Calculated properties

crystal & space group & system & method & remark & result \\
\hline
Hg5Al2 & C2/c & - & PBEsol & - & computed band gap 0.00 eV \\
Sr3PbO4 & Pm-3m & - & TASK & - & electron effective mass 0.37 electron masses \\
ScCu2O4 & I41/a, tetragonal & - & PBEsol & - & density of states within about 0.4 eV of the Fermi level 0.444 states/eV per atom; spin polarisation near the Fermi level 19.74 %; largest spin moment on one atom 0.198 μB \\
Cu2ZnGeS4 & Ama2, orthorhombic & - & PBEsol & - & median energy of the optical transitions 3.761 eV \\
RbCrTeO6 & P312, trigonal & P = 10 GPa & PBEsol & - & magnetic moment 0.11 μB per atom \\
TiPtGe & P21/m, monoclinic & - & PBEsol & - & volume 15.2 Å³ per atom \\
CSe2 & P42/mnm, tetragonal & P = 1.5 GPa & HLE17 & doubtful & hole mass (harmonic mean over directions) 0.825 m_e \\
CoNi2Cu2 & P-3m1 & - & r²SCAN & - & formation energy 0.02 eV per atom \\
Au4Li3 & Immm, orthorhombic & - & SevenNet-l3i5 (machine-learned potential) & - & volume 16.2 Å³ per atom \\
EuPt & P63/mmc & - & HSE06 & - & volume 26.7 Å³ per atom \\
Mg3STe2 & Imm2, orthorhombic & - & PET-OMat-S (machine-learned potential) & - & shear modulus (Hill average) 14.95 GPa; Young's modulus (Hill average) 39.92 GPa; Poisson's ratio (Hill average) 0.336; longitudinal speed of sound in a polycrystal 4.277 km/s; transverse speed of sound in a polycrystal 2.128 km/s; elastic Debye temperature 228.3 K \\
Mn2Ir2Co2GaSi & P-4m2, tetragonal & (001) plane strained biaxially by +0.75% & HSE06 & - & volume 13.0 Å³ per atom \\